DFT results

- 4H-SiC, interstitial Fe atom, 4H polytype, charge +1, spin 3/2, about C3v symmetry, nucleus: C with 4 Si at 1.88 to 1.89 Å, 4.99 Å from the atom with the most spin, mean of 3 alike: DD-PBE0 on HSE06 geometries isotropic ¹³C hyperfine coupling a 1.21 MHz, axial ¹³C hyperfine coupling b (A∥ = a + 2b) 0.27 MHz, net spin on the atom (in its Voronoi cell) 0.004 electrons